First-principles data

iridium interstitial in amorphous SrTiO₃ (charge 0, mean over cells) was studied in r²SCAN (remark: a learned potential made the glass), where its Bader net charge qB of Ir at the top of the migration barrier equals 0.16 e, its M_tot at the migration TS equals 1 μ_B, its nearest-neighbour distance of Ir at the migration saddle point equals 1.96 angstrom and its transition-state strain energy of the glass matrix for migration equals 2.85 eV. Within GGA-PBEsol, (0001) cleavage through a layer of substitutional Ir on Co sites in Co (P6₃/mmc, #194) (4.78 Ir per nm² or 1 per 4 primitive cells of the plane, neutral cell, cut between atomic planes 1.98 Å apart, with Ir on the relaxed surface after cleaving) is found to have a Bader charge on Ir of -0.62 e, a closest Ir-Co contact of 2.458 angstrom, a z(Ir) − z(topmost host atom) of 0.08 angstrom and a local magnetic moment on Ir of 0.63 μ_B. A surface Ir atom (bonded to 9 Ir, and to I of the adsorbate; 1.2 Å below the adsorbate-free surface's top heavy atom; one of 5 alike) beside reacted TiI4 (split into I3Ti (on Ir and O) and I (on Ir)) on Ir(111), with a quarter layer of O in fcc hollows (2×2) (coverage 0.98 per nm²) was studied in r2SCAN on r2SCAN+rVV10 geometries (remark: other products may be lower), where its ground-state q_Bader(Ir) equals -0.05 e, its net Bader charge of the core-ionized iridium atom, core-hole charge included equals -0.21 e and its initial-state Ir 4f7/2 CLS range over like atoms (max − min) equals 0.24 eV. Within r²SCAN, substitutional iridium on the tantalum site in Ta₄N₅ (I4/m, #87) is found to have a Bader charge on Ir of 0.24 e, a local magnetic moment on Ir of 0 μ_B, an Ω_rel of 6.6 Å³ and a closest Ir-N contact of 1.92 angstrom. Within r²SCAN, Ir on Nb's site in NbN (P-6m2) is found to have a Bader charge on Ir of 0.28 e, a local magnetic moment on Ir of 0 μ_B, an Ω_rel of 0.4 Å³, a closest Ir-N contact of 2.16 angstrom and a closest Ir-Nb contact of 2.68 angstrom. Ir migration by the vacancy mechanism in WC (P-6m2) (on C's site, paired with a vacancy of C) was studied in r²SCAN, where its QB(Ir, TS) from Bader charge analysis equals -1.27 e, its magnetic moment of Ir at the transition state equals 0 μ_B, its V_rel (saddle point) equals 16.8 Å³, its minimum Ir-C distance at the transition state equals 2.19 angstrom and its minimum Ir-W distance at the transition state equals 2.29 angstrom. Within r²SCAN, iridium interstitial in amorphous Y₂Si₂O₇ (charge 0, mean over cells' lowest sites) (remark: a learned potential made the glass) is found to have a Bader charge on the Ir atom of -0.14 e and a total spin moment M_tot of 1 μ_B.